First-principles data

We ran DFT (PBEsol) on Y2BiO2 (I4/mmm) and found that its atomic volume is 19.7 Å³ per atom.
We ran r²SCAN+D3(BJ)-ATM on In4N2PSb (P3m1) (-2% biaxial strain in the (0001) plane) and found that its atomic volume is 21.3 Å³ per atom.
We ran AM05 on PdCuGa2 (P4/mmm) and found that its N(E) within ~0.2 eV of EF is 0.220 states/eV per atom and its mean magnitude of the group velocity on the Fermi surface is 11.06 10⁵ m/s.
When orthorhombic TiNb2Pt (Ama2) is calculated with DFT (r2SCAN), the N(E) within ~0.2 eV of EF is 0.628 states/eV per atom.
We ran vdW-DF on Pd4Sn (Cmmm) (remark: without LO-TO splitting) and found that its maximum zone-center phonon frequency (no LO-TO splitting) is 184 1/cm.
We ran r²SCAN+D3(BJ) on trigonal ZrPt3S8 (P-3m1) and found that its calculated band gap Eg is 1.00 eV.
When tetragonal Ba2CaSbBr2Cl (P4/mmm) is calculated with DFT (PBEsol), the ΘD (elastic) is 196.3 K.
We ran PET-OMat-S+D3(BJ) (machine-learned potential) on trigonal BaTiP2S8 (P-3) ((0001) plane strained biaxially by +3%) and found that its atomic volume is 21.9 Å³ per atom.
We ran DFT (PBEsol) on orthorhombic BaPb2F6 (Immm) and found that its bulk elastic modulus is 71 GPa.
We ran DFT (PBEsol) on monoclinic Ca4As2ClBr (P2/m) and found that its E_f is -1.65 eV atom⁻¹.
When tetragonal Cd2SSe (P-4m2) is calculated with hybrid DFT (HSE06), the calculated minimum direct energy gap is 1.750 eV.
When monoclinic Ba2SrLa3N3O3 (Cm) is calculated with r²SCAN+D3(BJ), the E_f is -2.20 eV atom⁻¹.
We ran PET-OMat-S (machine-learned potential) on tetragonal Nb5Ag (P4/mmm) (remark: without LO-TO splitting) and found that its maximum zone-center phonon frequency (no LO-TO splitting) is 217 1/cm.
When TaRh2Ru (P4/mmm) is calculated with rSCAN, the N(E) within ~0.2 eV of EF is 0.742 states/eV per atom and the mean magnitude of the group velocity on the Fermi surface is 4.921 10⁵ m/s.
When monoclinic Ag2Hf2NbPO10 (C2) is calculated with optB88-vdW, the conduction-band effective mass is 0.52 mₑ.
When hexagonal Ag5Sn (P-62m) is calculated with optB88-vdW, the N(E) within ~0.2 eV of EF is 0.322 states/eV per atom.